First-principles data

Task: estimate the harmonic transition-state theory on optB88-vdW//rev-vdW-DF2 result for the surface step AlH2* + NiCl2* → AlH2Cl* + NiCl* on the aluminum-terminated (10-11) face of Ni2Al3 (remark: the same calculation in rev-vdW-DF2 missed its lab check on barriers).
Answer: log10 k_fwd (s⁻¹ per site, unit coverages) at 200 °C 5.5, log10 k_fwd (s⁻¹ per site, unit coverages) at 300 °C 6.8, log10 k_fwd (s⁻¹ per site, unit coverages) at 400 °C 7.7 and lg(k_rev/s⁻¹) at 300 °C, site-normalised, unit coverages 5.1

Q: What does r²SCAN molecular dynamics give for the recoil ejection of O from the surface of initially adsorbate-free TiN(100) slab with O added at an areal density of 16.8 nm⁻² (one trajectory with 10.56 eV imparted along the outward normal to O lying 3.24 Å below the uppermost atom and held to the surface by 2 O-Ti bonds, 0.71 nm² surface cell at 0 K)?
A: The ΔE_pot(t = 4.87 fs) is 1.36 eV, the ΔE_pot(t = 10.35 fs) is 3.98 eV, the ΔE_pot(t = 15.91 fs) is 6.02 eV, the ΔE_pot(t = 24.33 fs) is 7.50 eV, the ΔE_pot(t = 34.95 fs) is 8.27 eV and the ΔE_pot(t = 47.65 fs) is 8.62 eV.

Task: estimate the r2SCAN result for (Li, Ga)-codoped ZnO in the rocksalt structure (25% and 25% of cation sites, respectively) (no applied stress, one SQS realization with cell contents Zn24Li12Ga12O48) (remark: not checked against measurements).
Answer: a lattice parameter 4.207 Å

Q: What does r2SCAN give for an O atom (bonded to 3 In and 1 Zn; 2.93 Å from the defect) at an O vacancy (charge +2; the missing O was bonded to 4 In; nearest metals In at 2.3 Å, In at 2.5 Å, In at 2.6 Å, Zn at 3.2 Å and In at 3.4 Å) in In-Ga-Zn oxide (amorphous, 4:2:3 metal atomic ratio) (remark: such values missed their lab check; a learned potential made the glass)?
A: The ¹⁷O C_Q is 2.95 MHz and the asymmetry η_Q of the quadrupole coupling tensor is 0.19.

Task: estimate the binary-encounter-Bethe (BEB) theory on G0W0 levels//ωB97X-D3(BJ) result for gaseous BF3(thf) (name: trifluoro(tetrahydrofuran)boron) (remark: not checked against measurements).
Answer: electron energy at the peak of the ionisation cross section 94 eV

Q: What does r²SCAN on r²SCAN+rVV10 geometries give for a surface O atom (bonded to H and Si, and to V of the adsorbate; level with the adsorbate-free surface's top heavy atom) beside the adsorbed product of the step O-VO(OiPr)2* + H → O-VO(OiPr)(OCMe2)* + H2 (earlier: VO(OiPr)3 binds at O-H and loses OiPr as iPrOH) on SiO2(101) (α-cristobalite, single SiOH: 4.9 nm⁻²) (at a coverage of 0.61/nm²) (remark: the product may have lower forms)?
A: The atoms-in-molecules (AIM) charge on O in the ground state is -1.47 e and the Q_Bader of O (final state, incl. core-hole charge) is -0.90 e.

Task: estimate the TASK result for interstitial H near the interface of SiO2 on Si(110) (4.4 Å into the amorphous SiO2 from interface 1, bonded to 1 O at charge +1, bonded to 1 Si at charge -1) (remark: one site in one model; one charge is only metastable; its rebonding leaves an atom further out short of a bond; the same calculation in HSE06 missed its lab check).
Answer: 0/-1 CTL with respect to the VBM of Si -0.87 eV

Q: What does PBEsol (partly with r²SCAN force constants) + T-matrix and Boltzmann transport give for Si on Al's site in AlSb (space group F-43m) (charge -1, Si relaxed off the site, like an interstitial beside a vacancy, no free-carrier scattering, 1e20 defects/cm³) (remark: the same calculation in r2SCAN missed its lab check on dopants that give free carriers; the defect's scattering is probably a little low; from a small supercell, whose images affect the defect strongly)?
A: The phononic thermal conductivity k_ph at 200 K is 18.4 W m⁻¹ K⁻¹, the phononic thermal conductivity k_ph at 400 K is 11.0 W m⁻¹ K⁻¹ and the phononic thermal conductivity k_ph at 600 K is 8.08 W m⁻¹ K⁻¹.